Computed values

## Sr2Ge2Bi (Cmmm)
r²SCAN+rVV10 results
formation energy: -0.72 eV per atom

## TiMoP2 (P-6m2)
r2SCAN meta-GGA results
formation energy: -0.95 eV per atom